DFT results

1. Cu (space group No. 225): r²SCAN Poisson's ratio (Hill) 0.341, polycrystalline P-wave velocity 5.104 km/s, aggregate shear-wave velocity VS 2.505 km/s, Debye characteristic temperature from elastic data 371.7 K; vs lab value: Poisson's ratio = 0.343 (annealed), longitudinal speed of sound = 4.6 km/s (commercially pure copper M2), transverse speed of sound = 2.27 km/s (298 K), Debye temperature = 343 K (calorimetric, low temperature)
2. LiSrAl3P4 (space group P-43m): PET-OMat-S (machine-learned potential) Poisson's ratio (Hill) 0.402, polycrystalline P-wave velocity 5.538 km/s, aggregate shear-wave velocity VS 2.242 km/s, Debye characteristic temperature from elastic data 266.6 K
3. rocksalt ZrN (space group No. 225): WC Poisson's ratio (Hill) 0.251, polycrystalline P-wave velocity 8.125 km/s, aggregate shear-wave velocity VS 4.688 km/s, Debye characteristic temperature from elastic data 678.4 K; vs lab value: Poisson's ratio = 0.25, Debye temperature = 515 K (B1, calorimetric, computed per mole of metal atoms only, low-temperature specific heat)
4. Cr₃AlZn₂S₈ (space group No. 166): GGA-PBE Poisson's ratio (Hill) 0.286, polycrystalline P-wave velocity 6.235 km/s, aggregate shear-wave velocity VS 3.411 km/s, Debye characteristic temperature from elastic data 431.4 K